DFT results

rhombohedral CaScTeSe in R3m was studied in TPSS, where its mean density of states in a window of roughly ±0.2 eV centred on EF equals 0.528 states/eV per atom and its Fermi velocity averaged over the Fermi surface equals 4.193 10⁵ m/s. Within r²SCAN, SrPt2Hg3 in P6/mmm is found to have a mean density of states in a window of roughly ±0.2 eV centred on EF of 0.381 states/eV per atom. monoclinic Cu5In in C2/m (+1.5% isotropic strain within the (001) plane) was studied in GGA-PBEsol, where its mean density of states in a window of roughly ±0.2 eV centred on EF equals 0.318 states/eV per atom, its strain-induced change in total energy equals 4.208 meV atom⁻¹ and its mean in-plane normal stress in the tension-positive convention equals 3.208 GPa. Within HSE, orthorhombic NbWTa2Si4 in Pmm2 is found to have a mean density of states in a window of roughly ±0.2 eV centred on EF of 0.341 states/eV per atom. trigonal Y3As2Bi in P-3m1 was studied in PBEsol+U+SOC, where its mean density of states in a window of roughly ±0.2 eV centred on EF equals 0.254 states/eV per atom. Within HSE, tetragonal HfNi4Al3 in P4/mmm is found to have a mean density of states in a window of roughly ±0.2 eV centred on EF of 0.329 states/eV per atom. Within GGA-PBEsol, Y4GaPS2 in P2/m is found to have a mean density of states in a window of roughly ±0.2 eV centred on EF of 0.297 states/eV per atom, an arithmetic mean of the Voigt and Reuss shear moduli of 49.81 GPa, a VRH Young's modulus of 124.9 GPa, a ν_VRH of 0.254, a longitudinal wave velocity of the polycrystalline aggregate of 5.526 km s⁻¹ and a shear sound speed (polycrystalline) of 3.174 km s⁻¹. tetragonal Dy2AsO2 in I4/mmm was studied in GGA-PBEsol, where its mean density of states in a window of roughly ±0.2 eV centred on EF equals 2.819 states/eV per atom, its spin polarisation near the Fermi level equals -94.01 % and its largest local spin magnetic moment μ_spin equals 4.816 μB. Ta4TiCN4 in P3m1 was studied in r²SCAN, where its mean density of states in a window of roughly ±0.2 eV centred on EF equals 0.311 states/eV per atom, its spin polarisation near the Fermi level equals 22.38 % and its largest local spin magnetic moment μ_spin equals 0.432 μB. Ti2Cd in I4/mmm (on the lattice of Ti2Ir) was studied in r2SCAN+rVV10, where its mean density of states in a window of roughly ±0.2 eV centred on EF equals 0.726 states/eV per atom and its Fermi velocity averaged over the Fermi surface equals 3.370 10⁵ m/s. rhombohedral In2GaB6 in R-3m was studied in HSE, where its mean density of states in a window of roughly ±0.2 eV centred on EF equals 0.166 states/eV per atom. tetragonal Ti3NbZn2 in P4/mmm was studied in r²SCAN, where its mean density of states in a window of roughly ±0.2 eV centred on EF equals 1.077 states/eV per atom, its elastic tensor component C11 equals 135.8 GPa, its elastic tensor component C12 equals 143.0 GPa, its elastic tensor component C13 equals 104.1 GPa, its elastic tensor component C33 equals 139.2 GPa and its elastic tensor component C44 equals 67.68 GPa. tetragonal Pd4Ni in I4/mmm (+1% [110] uniaxial strain) was studied in DFT-LDA, where its mean density of states in a window of roughly ±0.2 eV centred on EF equals 1.817 states/eV per atom, its spin polarisation near the Fermi level equals -32.97 % and its largest local spin magnetic moment μ_spin equals 0.806 μB. trigonal Pt2Se3Te in P3m1 (+2% [1-100] uniaxial strain) was studied in r2SCAN+rVV10, where its mean density of states in a window of roughly ±0.2 eV centred on EF equals 0.271 states/eV per atom. trigonal Hf2TaSe4Te2 in P3m1 (-1% [1-100] uniaxial strain) was studied in rVV10, where its mean density of states in a window of roughly ±0.2 eV centred on EF equals 0.404 states/eV per atom, its strain-induced change in total energy equals 0.611 meV atom⁻¹ and its uniaxial stress (+ tensile, − compressive) equals -0.781 GPa. Within TPSS, CrB-type YSi in Cmcm (+1.5% biaxial strain in the (100) plane) is found to have a mean density of states in a window of roughly ±0.2 eV centred on EF of 0.548 states/eV per atom and a Fermi velocity averaged over the Fermi surface of 4.328 10⁵ m/s. Within AM05+SOC, In3AlN3P in P3m1 is found to have a mean density of states in a window of roughly ±0.2 eV centred on EF of 0.086 states/eV per atom. CuAl2-type Ta2Ni in I4/mcm was studied in AM05, where its mean density of states in a window of roughly ±0.2 eV centred on EF equals 1.000 states/eV per atom. Within BEEF-vdW, L12 TiRh3 (uniaxial [111] strain of +3%, laterally clamped) is found to have a mean density of states in a window of roughly ±0.2 eV centred on EF of 1.016 states/eV per atom, a Fermi velocity averaged over the Fermi surface of 3.758 10⁵ m/s, a strain-induced change in total energy of 15.48 meV atom⁻¹ and a uniaxial stress (+ tensile, − compressive) of 11.60 GPa. CrB-type WB (-2.4% [010] uniaxial strain) was studied in HISS, where its mean density of states in a window of roughly ±0.2 eV centred on EF equals 0.285 states/eV per atom, its Fermi velocity averaged over the Fermi surface equals 8.394 10⁵ m/s, its strain-induced change in total energy equals 9.633 meV atom⁻¹ and its uniaxial stress (+ tensile, − compressive) equals -13.06 GPa. Within optB88-vdW, L12 AgCu3 in Pm-3m (remark: doubtful) is found to have a mean density of states in a window of roughly ±0.2 eV centred on EF of 0.339 states/eV per atom and a Fermi velocity averaged over the Fermi surface of 9.279 10⁵ m/s. Within WC, orthorhombic NbTaMo4 in Cmm2 is found to have a mean density of states in a window of roughly ±0.2 eV centred on EF of 0.549 states/eV per atom. Ru2CuAl3 in Cmmm was studied in HSE, where its mean density of states in a window of roughly ±0.2 eV centred on EF equals 0.212 states/eV per atom, its arithmetic mean of the Voigt and Reuss shear moduli equals 118.5 GPa, its VRH Young's modulus equals 294.8 GPa, its ν_VRH equals 0.243, its longitudinal wave velocity of the polycrystalline aggregate equals 6.896 km s⁻¹ and its shear sound speed (polycrystalline) equals 4.018 km s⁻¹. Within r2SCAN+SOC, ReB2-type RuB2 (-1% [0001] uniaxial strain) is found to have a mean density of states in a window of roughly ±0.2 eV centred on EF of 0.328 states/eV per atom, a strain-induced change in total energy of 2.240 meV atom⁻¹ and a uniaxial stress (+ tensile, − compressive) of -7.960 GPa.